With OFR2, we obtain for a silver-on-zinc substitution (Ag_Zn) in Al2 Ge1 N4 Zn1 (No. 121) (sublattice concentration 1/5) (remark: doubtful: it includes the strain energy of another functional's geometry) a substitution energy of 3.6 eV.

With MACE-MPA-0 (machine-learned potential), we obtain for a germanium-on-aluminum substitution (Ge_Al) in Ta-W-Al compound Ta₂WAl (No. 123) (sublattice concentration 1/8) a substitution energy of 0.0 eV.

With r2SCAN+D4, we obtain for an arsenic-on-tellurium substitution (As_Te) (site 2 of 5) in Al1 Ga3 Se1 Te5 (No. 8) (sublattice concentration 1/15) a substitution energy of 0.7 eV.

Calculations on a vanadium-on-tantalum substitution (site 2 of 2) in Ta₂W₃TiC₆ (tantalum tungsten titanium carbide) (No. 99) (sublattice concentration 1/8) with PET-MAD-S 1.6 (machine-learned potential) yield a substitution energy of 0.0 eV.